Calculated properties

cubic aluminium arsenide, Si in an interstitial position, charge +2 by PBEsol -> silicon–aluminum distance for the 4 closest aluminum neighbors 2.65 Å, longitudinal force constant ΦL(Si–Al) for the 4 Al atoms nearest to Si 3.5 eV/Å², silicon–arsenic distance for the 6 closest arsenic neighbors 2.83 Å, longitudinal force constant ΦL(Si–As) for the 6 As atoms nearest to Si 0.7 eV/Å²